Task: estimate the DFT (r2SCAN) result for a neutral native Al interstitial in indium gallium aluminum antimonide In2GaAl3Sb6 (P-4m2, No. 115) (pure-element reservoirs, 24-atom supercell).
Answer: formation enthalpy 2.47 eV

Q: What does PET-MAD-S 1.6 (machine-learned potential) give for a neutral S vacancy in Zn4S2SeTe (P-4m2) (32-atom cell, from the pure elements)?
A: The formation enthalpy is 3.97 eV.

Task: estimate the DFT-PBEsol result for a neutral Ge vacancy (6-fold site) in SrNiGe3 (I4mm) (25-atom cell, from the pure elements).
Answer: formation enthalpy 1.65 eV

Q: What does DFT (r2SCAN) give for a neutral N-on-Al antisite (site 2 of 3) in Al6N5P (P31m) (36-atom cell, from the pure elements)?
A: The formation enthalpy is 10.08 eV.